Calculated properties

We ran MACE-MPA-0 (machine-learned potential) on In3GaSb3P (Pm, monoclinic) and found that its E_f is -0.13 eV atom⁻¹.